DFT results

At the r2SCAN ΔSCF on r2SCAN+rVV10 geometries level, a surface Zn atom (bonded to 3 O, and to O of the adsorbate; 1.6 Å below the adsorbate-free surface's top heavy atom) beside intact adsorbed iPrOH on bare non-crystalline InGaZnO4 (coverage = 0.86/nm2) (remark: its lab check passed, but had no case like this; one small patch, and a learned potential made the glass) shows a core-level Zn 2p3/2 binding-energy shift (relative to the substrate's own line) of 0.30 eV, an initial-state part of the Zn 2p3/2 shift (relative to the substrate's own line) of 0.12 eV and a final-state (screening) part of the Zn 2p3/2 shift (relative to the substrate's own line) of 0.18 eV.